First-principles data

- Y8P3SeS4 (R-3m): DFT (r2SCAN) CIELAB lightness L* 43, CIE 1976 a* coordinate 47, b* -9, CIELAB chroma 47
- Sc-Mg-Ni compound Sc2Mg2Ni3 (No. 166): DFT (r2SCAN) CIELAB lightness L* 77, CIE 1976 a* coordinate 1, b* 10, CIELAB chroma 10